{"formula": "aluminum at the Σ5 (210)[001] symmetric tilt grain boundary in fcc iridium", "case": "ground-state solute position, one solute per 0.83 nm² of boundary", "xc": "r2SCAN", "shortest Al-Ir distance from the solute [Å]": 2.39, "Bader charge of the Al solute [e]": 2.26, "Voronoi volume of the Al solute [Å³]": 14.8}